| Formula | Space group | Method | E_f [eV atom⁻¹] |
|---|---|---|---|
| Ca2Ni2O5 | Pbam, No. 55 | r2SCAN+U | -1.95 |
| CaZnIn4 | Cmcm | r2SCAN | -0.27 |
| Mg2Ga9Al | P4/mmm, No. 123 | r2SCAN | 0.01 |
| Y4Rh3 | R-3m, No. 166 | r2SCAN | -0.78 |
| TaGa3 | I4/mmm | r2SCAN | -0.20 |
| Mg2Al | P-62m | r2SCAN | 0.01 |
| CsPH | P1 | r2SCAN+rVV10 | -0.44 |
| CeNb2VO8 | Cmmm, No. 65 | r2SCAN+U | -3.02 |
| KPt(PO4)2 | P-3, No. 147 | r2SCAN | -1.78 |
| La2ZrRh4Ge3 | P-4m2, No. 115 | r2SCAN | -0.97 |
| TlTe2S4 | C2 | r2SCAN+rVV10 | -0.05 |
| La2Pd2Sb | P4/mbm, No. 127 | r2SCAN | -1.05 |
| Pd2CuAl | I4/mmm, No. 139 | r2SCAN | -0.64 |
| RaMnI4 | I41/amd | r2SCAN+U+rVV10 | -1.37 |
| C10H18N4O6 | P-1, No. 2 | r2SCAN+rVV10 | -0.49 |
| NaMgP | P4/nmm, No. 129 | r2SCAN | -0.77 |